With HSE, we obtain for a Sr_In center (site 2 of 2) in c-indium oxide (sublattice concentration 1/16) a net spin magnetic moment per cell of 1 μB.